{"compound": "self-trapped holes (a peroxide at charge +2) in amorphous Ga-Zn oxide (Ga:Zn = 2:1)", "system": "on atoms within a few Å of an O site at the top of the valence band, originally bonded to Ga at 1.82 Å, Zn at 1.85 Å, Zn at 1.91 Å, Fermi level at the conduction band minimum, against the perfect film", "method": "DFT-HSE06", "remark": "a learned potential made the glass; not checked against measurements, and a related check on crystals missed; one site in one model", "formation energy (charge +2) [eV]": 4.70}
{"compound": "V_O + H near the interface of o-Hf₀.₅Zr₀.₅O₂(100) on amorphous Al₂O₃", "system": "at a depth of 0.0 Å in amorphous Al₂O₃ from interface 1", "method": "DFT-r2SCAN", "remark": "one site in one model; the passivant doesn't stay bonded at the defect; its depth differs with its charge; this method missed its lab check", "O-H bond length (charge state +3) [Å]": 0.989, "harmonic O-H stretch wavenumber (charge state +3) [cm-1]": 3188, "anharmonic O-H stretch wavenumber (charge state +3) [cm-1]": 2833, "harmonic O-D stretch wavenumber (charge state +3) [cm-1]": 2321, "anharmonic O-D stretch wavenumber (charge state +3) [cm-1]": 2136}
{"compound": "the gas-phase ion-pair formation e⁻ + AlMe2(NHtBu) → AlMe(NHtBu)⁺ + CH3⁻ + e⁻", "method": "CCSD(T)//ωB97X-D3(BJ)", "remark": "not checked against measurements", "thermochemical threshold energy at 0 K [eV]": 9.40}
{"compound": "HfSSe (S-Hf-Se from the bottom) on HfS₂ bilayer with the HfS₂ layer on AbC and the HfSSe layer on CbA sites", "system": "stacking order: bottom → top, anions: uppercase, in-plane lattices: strained to match", "method": "rev-vdW-DF2", "remark": "not checked against measurements", "electrostatic potential step (vacuum above minus below) [mV]": -6.3}
{"compound": "amorphous In-Ga-Zn oxide (In:Ga:Zn = 3:1:1)", "system": "O atom (bonded to 1 In, 1 Ga and 1 Zn at 1.87 to 2.03 Å), defect-free, quenched sample 8", "method": "LAK on r2SCAN geometries", "remark": "such values missed their lab check; a learned potential made the glass", "quadrupole coupling C_Q of ¹⁷O [MHz]": 4.32}
{"compound": "Cl-for-O substitution in amorphous In-Ga oxide with 1 In to every 1 Ga", "system": "fourfold O site in the pristine host, with Ga at 2.02 Å and In at 2.09, 2.17 and 2.33 Å", "method": "HSE06 (relaxed in HSE06)", "remark": "a learned potential made the glass; not checked against measurements; one site in one model", "Fermi level, counted upwards from the conduction band minimum, at which the ion takes two electrons and parts into a neutral O vacancy and a distant ion (charge +1) [eV]": 0.04}
{"compound": "As₂Se₃", "space_group": "#12", "system": "substitutional iridium on the arsenic site, 4i Wyckoff site, 6 Se neighbours, mean distance 2.68 Å, most favourable growth conditions, Δμ_Ir = -1.58 eV and Δμ_As = -0.31 eV relative to the elemental phases", "method": "r2SCAN+rVV10 with HSE06 band edges", "remark": "not checked against measurements", "formation energy with Fermi level at valence band top (charge 0) [eV]": 0.63, "formation energy with Fermi level in mid gap [eV]": 0.63}
{"compound": "amorphous In-Ga mixed oxide with a molar In-to-Ga ratio of 1:5", "system": "O atom (of a hydroxyl; neighbours Ga at 2.07 Å (which has 5 O), In at 2.24 Å (6 O), In at 2.26 Å (6 O); H at 0.978 Å; 0.98 Å from the defect) at interstitial H (charge +1; as a hydroxyl; nearest metals In at 2.4 Å, Ga at 2.5 Å, In at 2.6 Å, Ga at 3.0 Å and Ga at 3.4 Å)", "method": "r2SCAN with a full core hole", "remark": "such values missed their lab check; a learned potential made the glass", "shift of the onset of the O K-edge absorption (relative to the same atom without the defect) [eV]": 1.79, "shift of the centroid of the O K-edge absorption (relative to the same atom without the defect) [eV]": 0.76}